First-principles data

According to DFT (r2SCAN), the (110) zinc-blende SiGe surface in #216 (9.8 Å film, hydrogen-capped) has an E_surf with the bulk solid and H2 molecules as reference states of 0.231 J/m2.
At the PET-MAD-S 1.6 (machine-learned potential) level, the (110) diamond-cubic germanium surface in #227 (6.1 Å film, hydrogen-capped) shows an E_surf with the bulk solid and H2 molecules as reference states of 0.441 J/m2.